Calculated properties

At the r2SCAN+D3(BJ) level, a sheet of BiSb5Se6Te3 in Cm (2 layers) shows an ionization potential (IP) of 5.44 eV.

According to HSEsol, a (101̄0)-oriented NbIr₃ surface in P6₃/mmc (slab thickness = 9.6 Å) has an electron work function of 4.63 eV.